beryllium osmium silicide BeOsSi [I4mm]
functional: PET-OMat-S+D3(BJ) (machine-learned potential)
min. optical phonon freq. at Γ (imag. as negative): 292.5 cm^-1

Zr$_3$HfS$_7$Se [P3m1], V$_{Zr}$ (q = 0) defect (site 1 of 3), 36-atom cell, from the pure elements
functional: rev-vdW-DF2
energy of formation: 7.16 eV

barium niobium oxide BaNb$_4$O$_6$ [P4/mmm]
functional: r2SCAN
atomic volume: 13.1 Å³/atom

GaIn$_4$As$_4$Sb [Cm], V$_{As}$ (q = 0) defect (site 1 of 4), 30-atom cell, from the pure elements
functional: vdW-DF2
remark: doubtful: it includes the strain energy of another functional's geometry
energy of formation: 1.15 eV

NbNi$_2$Sn intermetallic, (110) slab, about 11 Å thick, with Ge for the outermost Sn
functional: BEEF-vdW
workfunction: 4.75 eV

Ta$_2$Rh$_5$Ni intermetallic [Pbam], Fe$_{Ni}$ defect, 1 in 4
functional: HSE06
DOS spin polarization near E$_F$: 4.95 %
maximum local spin moment: 3.295 Bohr magnetons

rhodium zinc antimonide RhZnSb [F$\bar{4}$3m]
functional: PET-OMat-S (machine-learned potential)
Hill-averaged shear modulus G$_H$: 14.40 GPa
Hill Young's modulus E$_H$: 41.38 GPa
second-order elastic constant C$_{11}$: 120.8 GPa
second-order elastic constant C$_{12}$: 104.4 GPa
second-order elastic constant C$_{44}$: 20.97 GPa
Poisson's ratio from the Hill-averaged bulk and shear moduli: 0.437

CdGeO3 perovskite [Pnma], (001) surface, 10.5 Å film
functional: HSE06
calculated energy gap: 2.65 eV

SnGeSeTe [Pm]
functional: r2SCAN+rVV10
atomic volume: 27.8 Å³/atom

barium strontium silver phosphide BaSrAg$_2$P$_2$ [P$\bar{3}$m1], Te$_{P}$ defect, 1 in 8
functional: r2SCAN
ΔE$_{sub}$: 0.05 eV

wurtzite-stannite CdCu$_2$SiSe$_4$, As$_{Cu}$ defect, 1 in 8
functional: HSE06
remark: doubtful: the result may have an error that comes from the set-up or the analysis
average bond length at the dopant site (4 nearest neighbors): 2.578 angstrom

calcium lanthanum palladium arsenide CaLaPd$_5$As$_2$ [P4/mmm], As$_{i}$ (q = 0) defect, 36-atom cell, from the pure elements
functional: r2SCAN+D3(BJ)
energy of formation: 1.96 eV

Ta2RuSi2 [C2/m], As substituting for Si, 1 in 12
functional: LDA
calculated electronic gap between occupied and empty levels: 0.000 eV

MoPt2-type Pt$_2$W, Y$_{Pt}$ defect, 1 in 18
functional: SCAN+rVV10
N(E) within ~0.4 eV of E$_F$: 0.558 states/eV per atom

Ti$_2$Ta$_2$Co intermetallic [I4/mmm]
functional: WC
remark: doubtful: the average over energy may be far from the value at the Fermi level itself, and can even change the other way
N(E) within ~0.4 eV of E$_F$: 1.139 states/eV per atom

Cd$_2$GeAs$_4$ [Pnma], Li$_{Cd}$ defect, 1 in 8
functional: PBEsol
remark: doubtful: the k-points may have missed a band edge, or a crossing of bands
calculated largest energy gap near the Fermi level: 0.247 eV

TaNi$_5$ intermetallic [C2/m]
functional: MACE-MPA-0 (machine-learned potential)
Hill-averaged shear modulus G$_H$: 84.43 GPa
Hill Young's modulus E$_H$: 223.3 GPa
Poisson's ratio from the Hill-averaged bulk and shear moduli: 0.322
polycrystalline longitudinal sound velocity: 5.413 km/s
polycrystalline transverse sound velocity: 2.772 km/s
θ$_D$ from elastic constants: 404.4 K

Mg$_2$La intermetallic [P6$_3$/mmc], La$_{Mg}$ (q = 0) defect (site 2 of 2), 36-atom cell
functional: HSE06
N(E) within ~0.4 eV of E$_F$: 0.858 states/eV per atom

cesium gold phosphide CsAu$_2$P [Cmcm], (0 1 0) face, 14.4 Å film
functional: r2SCAN
IP: 3.25 eV

NiCuAl intermetallic [I4mm], (1 1 0) face, 10.3 Å film
functional: LDA
N(E) within ~0.2 eV of E$_F$: 0.479 states/eV per atom

lanthanum tin oxide La$_2$SnO [P4/nmm], (1 0 0) face, 9.4 Å film
functional: PBEsol
N(E) within ~0.2 eV of E$_F$: 0.432 states/eV per atom

V$_{11}$Pt intermetallic [Immm], (0 0 1) face, 12.4 Å film
functional: HSEsol
N(E) within ~0.2 eV of E$_F$: 0.809 states/eV per atom

lithium indium selenide LiInSe$_2$ [R$\bar{3}$m], (10$\bar{1}$0) face, 7.9 Å film
functional: r2SCAN
remark: doubtful: it includes the strain energy of another functional's geometry
specific surface energy: 0.83 J/m2

Fe6B2Si [Immm], Co substituting for Fe (10-fold site), 1 in 24
functional: HSEsol
N(E) within ~0.4 eV of E$_F$: 0.305 states/eV per atom
DOS spin polarization near E$_F$: -28.01 %
net spin magnetisation per cell: 62.23 Bohr magnetons
maximum local spin moment: 2.939 Bohr magnetons

BaGa3, (10-11) film, about 7 Å thick, with Ge for the outermost Ga
functional: PBEsol
N(E) within ~0.2 eV of E$_F$: 0.329 states/eV per atom

BeCd3Te4 [I-42m], Au substituting for Cd (site 1 of 2), 1 in 15
functional: HSE06
calculated largest energy gap near the Fermi level: 1.385 eV
maximum local spin moment: 0.168 Bohr magnetons

zirconium copper gallium germanide ZrCuGaGe [P4/nmm], Cu$_{Zr}$ (q = 0) defect, 32-atom cell, from the pure elements
functional: PBEsol
energy of formation: 2.93 eV

TaNbW6 [Imm2], (010) surface, 11.2 Å film
functional: OFR2
remark: doubtful: it includes the strain energy of another functional's geometry
specific surface energy: 3.29 J/m2

PbZrF6, (110) film, about 9 Å thick
functional: WC
E$_{vac}$ − E$_{CBM}$: 3.24 eV

Sc$_3$RhGa$_2$ intermetallic [P4/mmm], (1 1 0) face, 7.0 Å film
functional: optB88-vdW
remark: doubtful: it includes the strain energy of another functional's geometry
specific surface energy: 1.48 J/m2

MgPb3S2Se2 [R3m], (11-20) surface, 8.2 Å film
functional: HSE06
IP: 5.24 eV

AlB2-type YSi$_2$, (10$\bar{1}$1) face, 15.7 Å film
functional: LDA
N(E) within ~0.2 eV of E$_F$: 0.525 states/eV per atom